Calculated properties

r2SCAN+U gives Mg2VO3 in P-3m1 an energy lowering from the most stable collinear to a non-collinear spin structure of 9.8 meV per magnetic atom, a non-collinear energy gain ΔE at fixed cell and atomic positions of 27.6 meV per magnetic atom, an energy lowering from the most stable planar or collinear to a non-coplanar spin structure of 0.0 meV per magnetic atom, a stabilisation energy of the lowest-energy order found (collinear or non-collinear) with respect to the candidate's own magnetic order of 9.8 meV per magnetic atom, an angle between the closest noncollinear magnetic moments of 120 deg and a net magnetization per magnetic atom after relaxation of the spin directions of 0.00 μ_B.